Calculated properties

ordered Zn<sub>0.25</sub>Cd<sub>0.75</sub>Se<sub>2</sub> in R-3 / DFT (PBEsol) / hole mass (harmonic mean over directions): 0.366 m_e / shear modulus (Hill average): 21.79 GPa / Young's modulus (Hill average): 58.42 GPa / highest zone-centre vibration of the computed cell: 268.5 cm⁻¹ / energy of mixing from CdSe2 and ZnSe2 in the Pa-3 structure: 1.458 meV/atom / Poisson's ratio (Hill average): 0.341